Calculated properties

Cu4GaGe (C2/m), neutral gallium on the copper site (GaCu) (next to 7 Cu, 4 Ga and 1 Ge), simulation box of 24 atoms by r2SCAN → average DOS within approximately ±0.4 eV of the Fermi level 0.214 states/eV per atom
LaRhSn3 (I4mm) by optPBE-vdW (remark: doubtful: it includes the strain energy of another functional's geometry) → formation enthalpy -0.62 eV/atom
Ga3P2As (P3m1), aluminum replacing gallium (AlGa) (site 2 of 6), 1 out of 24 by M06-SX → theoretical max. energy gap near E_F 1.901 eV, theoretical HOMO-LUMO gap 1.901 eV
Li2Sn2Se3 (P-1), magnesium replacing lithium (MgLi), 1 out of 10 by r2SCAN (remark: doubtful: the cells may differ in a second way, such as a distortion that only some of them made, so their differences needn't come from the stated change) → substitution energy E_sub 0.69 eV
M-type GdTaO4 (C2/c), W substituting for Gd, 1 in 4 by HSE06 → theoretical max. energy gap near E_F 3.009 eV, theoretical HOMO-LUMO gap 2.241 eV, net magnetic moment of the simulation cell (spin only) 24 Bohr magnetons, largest local spin magnetic moment μ_spin 6.939 Bohr magnetons
ZrPt2Se6 (P-3m1), Ta substituting for Zr, 1 in 4 by LDA → average DOS within approximately ±0.4 eV of the Fermi level 0.236 states/eV per atom
Fr2SnI4 (I4/mmm) by r2SCAN+rVV10 → theoretical direct band gap 1.149 eV
Mg7In2Ga2 (C2/m), (100) surface, 3.4 Å film by WC (remark: doubtful: it includes the strain energy of another functional's geometry) → surface energy per unit area 0.89 J/m2
ordered AlP0.4Sb0.6 (R3m) by PET-OMat-S+D3(BJ) (machine-learned potential) (remark: without LO-TO splitting) → highest optical phonon frequency at Γ 434 1/cm
Ag2AuVS4 (I-42m), neutral V-on-Au antisite, 32-atom cell, from the pure elements by PET-OMat-S (machine-learned potential) → E_f -1.07 eV
Sr3PtAlIn2Sn2 (Amm2) by MACE-MPA-0 (machine-learned potential) → Voigt–Reuss–Hill shear modulus 23.74 GPa, E_Hill 60.51 GPa, largest normal-mode wavenumber at the simulation cell's Brillouin-zone center 200.0 1/cm, mixing energy relative to Sr3PtIn3Sn2 and Sr3PtAl3Sn2 in the P-62m structure -7.746 meV/atom, VRH Poisson's ratio 0.274, longitudinal wave velocity of the polycrystalline aggregate 3.457 km s⁻¹
L12 Ni3Ge (Pm-3m) by HSE03 (remark: doubtful: the average over energy may be far from the value at the Fermi level itself, and can even change the other way) → average DOS within approximately ±0.4 eV of the Fermi level 0.483 states/eV per atom
Zr3N2 (R-3c), neutral N interstitial, 30-atom cell, N-rich by r2SCAN → E_f -3.47 eV
(110) MgYAu2 surface (P4/mmm), 7.2 Å thick film by HSE06 → theoretical E_gap 0.00 eV
Ti4Ru5Ge (P4/mmm), (101) surface, 6.0 Å film by PBEsol → surface energy per unit area 2.97 J/m2
(110) Ag3Cu2 surface (P4mm), 4.0 Å thick film by PBEsol (remark: doubtful) → average DOS within approximately ±0.2 eV of the Fermi level 0.243 states/eV per atom